Simulation summary

With SOGGA11, we obtain for the neutral Fe_B defect (site 1 of 2) in Fe2B2O5 in P-1 (36-atom supercell, referenced to the pure elements) (remark: doubtful: it includes the strain energy of another functional's geometry) an E_form of 5.34 eV.
Calculations on the neutral V_Nb defect (site 1 of 5) in SnZnNb14 in P4/mmm (32-atom supercell, referenced to the pure elements) with DFT (PBEsol) yield an E_form of 2.08 eV.
With BLYP, we obtain for Au2VNb2 in I4/mmm a DOS within ~0.2 eV of EF of 0.844 states/eV per atom.
With DFT (PBEsol), we obtain for TiMnNa2S4 in P2/m a DOS within ~0.4 eV of EF of 0.435 states/eV per atom and a maximum site-projected spin moment of 3.798 Bohr magnetons.
With hybrid DFT (HSE06), we obtain for the S_N defect in TaYN2 in R-3m (1 out of 14) a substitution energy of 1.70 eV.
Calculations on Ta3Mo2Fe in P4/mmm with DFT (r2SCAN) yield a volume per atom of 16.0 Å³/atom.
Calculations on the P_S defect (site 3 of 4) in TaZr2HfS8 in C2/m (1 out of 16) with rVV10 yield a substitution energy of 2.40 eV.
With optPBE-vdW, we obtain for the (11-20) δ-Al3Pd2 surface (4.2 Å thick layer) an electron work function of 4.75 eV.
Calculations on a neutral H interstitial in Ru2CuO6 in P42/mnm (36-atom cell, from the pure elements) with hybrid DFT (HSE06) (remark: doubtful: it includes the strain energy of another functional's geometry) yield an E_form of -1.36 eV.
Calculations on the (0001) PtFe3 surface in R-3m (3.4 Å thick layer) with DFT (PBEsol) yield an average nearest-neighbor distance of 2.327 Å, a film thickness (nucleus to nucleus) of 2.610 Å and a minimum nearest-neighbour distance of 2.177 Å.
With r2SCAN+SOC, we obtain for the Bi_Sb defect in Sc4Ge2Sb in I-42d (1 out of 4) (remark: doubtful: it includes the strain energy of another functional's geometry) a substitution energy of 0.78 eV.
With r2SCAN+rVV10, we obtain for the Al_Sn defect (6-fold site) in Sn4SbP2 in R-3m (1 out of 16) a DOS within ~0.4 eV of EF of 0.341 states/eV per atom.